With LAK, we obtain for Ba_K in cubic K2LaRuO6 [Fm-3m] (1/6 substitution) a density of states within about 0.4 eV of the Fermi level of 0.559 states/eV per atom. With DFT (LDA), we obtain for V_U^0 in trigonal UPdGa [P31m] (supercell size: 27 atoms) a density of states within about 0.4 eV of the Fermi level of 1.901 states/eV per atom, a spin polarisation near the Fermi level of 59.73 %, a net spin moment of the cell of 15.56 μB and a largest spin moment on one atom of 1.764 μB.